the reaction CH3C(O)2CC(C)O* → CH3C(O)O* + CC(C)O* on Mo(110)
functional: RPBE//rev-vdW-DF2
ETS − EIS, with the adsorbed reactant as initial state: 0.56 eV

the reaction CH3CCH* → CH2CCH* + H* on Al-terminated RuAl(100)
functional: optB88-vdW//rev-vdW-DF2
remark: the same calculation in rev-vdW-DF2 missed its lab check; the program warned about an electronic state
ETS − EIS, with the adsorbed reactant as initial state: 1.52 eV

the reaction CH3CC* → CH3C* + C* on Rh(111)
functional: optB88-vdW//rev-vdW-DF2
remark: the same calculation in rev-vdW-DF2 missed its lab check
ETS − EIS, with the adsorbed reactant as initial state: 0.70 eV

the reaction CCHCHC(CH)CHC* → CCHCHCCHC* + CH* on Ru(0001)
functional: r2SCAN+rVV10//rev-vdW-DF2
remark: the same calculation in rev-vdW-DF2 missed its lab check
ETS − EIS, with the adsorbed reactant as initial state: 0.71 eV